compound & experiment & method & remark & result \\
\hline
Ga0.125In0.875As/GaSb0.375As0.625 heterojunction on InP(001) & - & HSE06 + SOC & - & electron barrier from the first layer into the second layer 0.509 eV; hole barrier from the first layer into the second layer -0.241 eV; theoretical band gap of the first layer 0.369 eV; theoretical band gap of the second layer 0.637 eV \\
Al0.6875Ga0.3125As0.875Sb0.125/GaSb0.1875As0.8125 heterojunction on GaAs(001) & - & HSE06 + SOC & - & electron barrier from the first layer into the second layer -0.197 eV; hole barrier from the first layer into the second layer -0.440 eV; theoretical band gap of the first layer 1.626 eV; theoretical band gap of the second layer 0.989 eV \\
Ga0.8125In0.1875N/In0.1875Al0.375Ga0.4375N heterojunction on GaN(0001) & - & HSE06 + SOC & - & electron barrier from the first layer into the second layer 0.469 eV; theoretical band gap of the first layer 2.385 eV; theoretical band gap of the second layer 3.201 eV \\
ZnTe0.125Se0.875/Ga0.5625Al0.4375As heterojunction on Al0.875Ga0.125As(110) & - & HSE06 + SOC & this method failed a lab check: barrier for electrons & electron barrier from the first layer into the second layer 0.305 eV \\
Al0.625In0.375P/gallium arsenide heterojunction on GaAs(110) & - & HSE06 + SOC & - & electron barrier from the first layer into the second layer -0.091 eV; hole barrier from the first layer into the second layer -0.796 eV; theoretical band gap of the first layer 2.192 eV; theoretical band gap of the second layer 1.304 eV \\
Cd0.4375Mg0.5625S0.4375Te0.5625/Hg0.25Zn0.75Se0.1875Te0.8125 heterojunction on ZnTe(001) & - & HSE06 + SOC & - & electron barrier from the first layer into the second layer -0.206 eV; hole barrier from the first layer into the second layer -0.711 eV; theoretical band gap of the first layer 2.088 eV; theoretical band gap of the second layer 1.171 eV \\
AlSb0.1875As0.8125/Ga0.5Al0.5As heterojunction on In0.4375Al0.5625P(001) & - & HSE06 + SOC & - & electron barrier from the first layer into the second layer 0.315 eV; hole barrier from the first layer into the second layer 0.106 eV; theoretical band gap of the first layer 1.530 eV; theoretical band gap of the second layer 1.951 eV \\
indium arsenide/In0.25Ga0.75P0.125Sb0.875 heterojunction on InAs(001) & - & HSE06 + SOC & - & electron barrier from the first layer into the second layer 0.733 eV; hole barrier from the first layer into the second layer -0.568 eV; theoretical band gap of the first layer 0.300 eV; theoretical band gap of the second layer 0.465 eV \\
In0.375Al0.625As0.75P0.25/InP on InP(001) & - & HSE06 + SOC & - & electron barrier from the first layer into the second layer -0.497 eV; hole barrier from the first layer into the second layer 0.130 eV; theoretical band gap of the first layer 1.751 eV; theoretical band gap of the second layer 1.384 eV \\
gallium nitride/Al0.8125In0.1875N heterojunction on Al0.9375Ga0.0625N(0001) & - & HSE06 + SOC & - & electron barrier from the first layer into the second layer 0.192 eV; theoretical band gap of the first layer 3.322 eV; theoretical band gap of the second layer 3.616 eV \\
GaAs0.375P0.5Sb0.125/GaP0.5As0.5 heterojunction on AlP(001) & - & HSE06 + SOC & - & electron barrier from the first layer into the second layer 0.079 eV; hole barrier from the first layer into the second layer 0.236 eV; theoretical band gap of the first layer 1.558 eV; theoretical band gap of the second layer 1.873 eV \\
In0.3125Ga0.6875As0.0625P0.9375/aluminum arsenide heterojunction on AlAs(001) & - & HSE06 + SOC & - & electron barrier from the first layer into the second layer -0.066 eV; hole barrier from the first layer into the second layer 0.194 eV; theoretical band gap of the first layer 1.864 eV; theoretical band gap of the second layer 1.992 eV \\
In0.3125Ga0.6875As0.75P0.25/Ge on GaAs(110) & - & HSE06 + SOC & this method failed a lab check: barrier for electrons & electron barrier from the first layer into the second layer 0.051 eV \\
Ga0.375In0.625Sb/InSb0.5As0.5 heterojunction on In0.3125Ga0.6875Sb(001) & - & HSE06 + SOC & - & electron barrier from the first layer into the second layer -0.398 eV; hole barrier from the first layer into the second layer 0.288 eV; theoretical band gap of the first layer 0.183 eV; theoretical band gap of the second layer 0.073 eV \\
K0.5Ag0.5NbO3/La0.5Y0.5ScO3 on K0.5Ag0.5NbO3(001) & - & a dielectric-dependent hybrid + SOC & this method failed a lab check: barrier for electrons & electron barrier from the first layer into the second layer 3.135 eV \\
InP0.9375As0.0625/InP0.25As0.75 heterojunction on AlAs0.25Sb0.75(001) & - & HSE06 + SOC & - & electron barrier from the first layer into the second layer -0.314 eV; hole barrier from the first layer into the second layer -0.186 eV; theoretical band gap of the first layer 1.039 eV; theoretical band gap of the second layer 0.539 eV \\
gallium nitride/In0.125Al0.6875Ga0.1875N heterojunction on ZnO(10−10) & - & HSE06 + SOC & - & electron barrier from the first layer into the second layer 0.287 eV; theoretical band gap of the first layer 3.047 eV \\
YLu0.75Ga0.25O3/KNb0.5Ta0.5O3 heterojunction on SrTiO3(001) & - & a dielectric-dependent hybrid + SOC & this method failed a lab check: barrier for electrons & electron barrier from the first layer into the second layer -3.052 eV \\
germanium/gallium arsenide heterojunction on ZnSe(110) & the interface of Ge with GaAs: conduction band offset 0.27 eV (GaAs's edge is the higher) & HSE06 + SOC & this method failed a lab check: barrier for electrons & electron barrier from the first layer into the second layer 0.015 eV \\
InAs0.625Sb0.375/Al0.125Ga0.875As0.3125Sb0.6875 on GaSb(001) & - & HSE06 + SOC & a layer has next to no gap & electron barrier from the first layer into the second layer 0.525 eV; hole barrier from the first layer into the second layer -0.074 eV; theoretical band gap of the first layer 0.022 eV; theoretical band gap of the second layer 0.473 eV \\
Mg0.75Hg0.25S/zinc selenide heterojunction on ZnSe(001) & - & HSE06 + SOC & - & electron barrier from the first layer into the second layer 0.376 eV; hole barrier from the first layer into the second layer -0.932 eV; theoretical band gap of the first layer 2.879 eV; theoretical band gap of the second layer 2.323 eV \\
barium zirconate/Pb0.5Ba0.5SnO3 heterojunction on Pb0.5Ba0.5SnO3(001) & - & a dielectric-dependent hybrid + SOC & this method failed a lab check: barrier for electrons & electron barrier from the first layer into the second layer -2.008 eV \\
Al0.5Ga0.5As0.875Sb0.125/Sn0.0625Ge0.9375 heterojunction on Ge(110) & - & HSE06 + SOC & this method failed a lab check: barrier for electrons & electron barrier from the first layer into the second layer -0.304 eV \\
Zn0.0625Mg0.9375Se/MgS0.5Se0.5 on InP(001) & - & HSE06 + SOC & - & electron barrier from the first layer into the second layer 0.140 eV; hole barrier from the first layer into the second layer 0.250 eV; theoretical band gap of the first layer 3.398 eV; theoretical band gap of the second layer 3.788 eV \\